DFT results

C18H14N4O2S (space group P-1) by r2SCAN+rVV10 shifted to the HSE06 gap -> calculated E_onset − Eg 0.02 eV, direct absorption edge (α = 10 μm⁻¹) 3.04 eV, direct absorption coefficient at 589 nm 0.00 per μm, η_max of an ideal 0.5 μm thick solar cell (direct transitions only) 15.3 %